Compound; Symmetry; System; Theory; Electron affinity [eV]
Mg2HgZnTe4; R3m; (11-20) surface plane, 4.6 Å slab; RPBE; 3.01